SrIrRh2Ga4 (R-3m), (10-10) surface, 6.1 Å film / r²SCAN / work function: 3.9 eV
Au2In, (101)-cut slab, ≈9 Å thick, In → Sn substitution at the outermost In sites / HSE12 / work function: 4.7 eV
WRuNiSi3 (R3m), (11-20) surface, 5.8 Å film / GGA-PBEsol / work function: 4.7 eV
(10-10) MoNi5 surface (P-62m), 3.8 Å thick layer / GGA-PBEsol / work function: 5.0 eV
Sc2V3O8 (C2/m), (100) surface, 5.0 Å film / GGA-PBEsol / work function: 1.7 eV
Si2Te3, 2D sheet / HSE (remark: doubtful) / work function: 4.9 eV
(101) Mg5Pt3 surface (I4/mcm), 9.4 Å thick layer / HISS / work function: 3.6 eV
(110) CuHfSc surface (I4mm), 11.1 Å thick layer / MS-B86bl / work function: 3.2 eV